{"compound": "orthorhombic La2Zn3Si", "space_group": "Fmmm, No. 69", "method": "HSE06 hybrid DFT", "cell volume per atom [Å³/atom]": 22.9}
{"compound": "L12 FePd3", "system": "at 2.5 GPa", "method": "HSE06 hybrid DFT", "cell volume per atom [Å³/atom]": 14.3}
{"compound": "orthorhombic Zr2WGe6", "space_group": "C222, No. 21", "method": "BLYP", "cell volume per atom [Å³/atom]": 18.5}
{"compound": "rhombohedral Ga7P2Bi2Sb3", "space_group": "R3m, No. 160", "method": "DFT (PBEsol)", "cell volume per atom [Å³/atom]": 26.9}
{"compound": "Mg4CuGa", "space_group": "I422", "system": "+0.8% biaxial strain in the (110) plane", "method": "PET-OMAD-S (machine-learned potential)", "cell volume per atom [Å³/atom]": 18.9}
{"compound": "monoclinic La6BiSbO6", "space_group": "Cm, No. 8", "method": "r2SCAN meta-GGA", "cell volume per atom [Å³/atom]": 22.3}
{"compound": "hexagonal HfZrCu2Ga2", "space_group": "P-6m2, No. 187", "system": "P-6m2 order with 25% unlike pairs", "method": "DFT (PBEsol)", "cell volume per atom [Å³/atom]": 15.9}
{"compound": "tetragonal Y2BiO2", "space_group": "I4/mmm, No. 139", "method": "PET-OMAD-S (machine-learned potential)", "cell volume per atom [Å³/atom]": 19.6}